Simulation summary

PET-MAD-S 1.6 (machine-learned potential) gives Si8GeC7 (Pm) (remark: doubtful: the cell and its end members may not have kept one structure) an energy of mixing from SiGe and SiC in the Pm structure of 25.02 meV/atom.